The reaction B-O-H* + ZrCl4 → B-O-ZrCl3* + HCl (next cycle's ligand exchange; following O-H* + BCl3 → O-BCl2* + HCl and then O-BCl2* + H2O → O-BCl(OH)* + HCl and then O-BCl(OH)* + H2O → O-B(OH)2* + HCl; the grafted B is bonded to one O of the surface) on α-cristobalite SiO2(101) slab with 4.9 single Si–OH groups per square nanometer of surface (slab area 1.63 nm² per cell) was studied in HSE06-D3(BJ)//r2SCAN+rVV10 (remark: not checked against measurements), where its E_ads before reaction (negative = bound) equals -1.17 eV, its energy of reaction ΔEr (reactants and products both separated) equals -0.14 eV, its reaction energy from separated reactants to separated products at the most favorable site found equals -0.37 eV, its ΔE (separated reactants → adsorbed products, before desorption) equals -0.68 eV and its energy change on desorption of the product molecule (adsorbed → gas) equals 0.54 eV.
Within HSE06-D3(BJ)//r2SCAN+rVV10 with a ωB97M-V cluster correction, the etch step (*Ge)3Ge(OCH3) + H2O(g) → (*Ge)2Ge(OCH3)(OH) + *GeH (H2O breaking the Ge-Ge back bond) on slab of Ge(111) whose top-layer atoms are each capped with one H (supercell cross-section 1.25 nm²) (remark: not checked against measurements) is found to have an E_ads of the reactant (negative if bound) of -0.33 eV and a product energy minus the sum of the isolated reactant energies of 0.78 eV.
The reaction N-H* + SiH3Cl → N-SiH3* + HCl (first ligand exchange) on (0001)-oriented beta-Si3N4 with surface concentrations of 6.0 NH2/nm2 and 6.0 NH/nm2 (slab area 1.50 nm² per cell) was studied in HSE06-D3(BJ)//r2SCAN+rVV10 (remark: not checked against measurements), where its E_ads before reaction (negative = bound) equals -0.56 eV, its energy of reaction ΔEr (reactants and products both separated) equals 0.10 eV, its ΔE (separated reactants → adsorbed products, before desorption) equals -0.21 eV and its energy change on desorption of the product molecule (adsorbed → gas) equals 0.32 eV.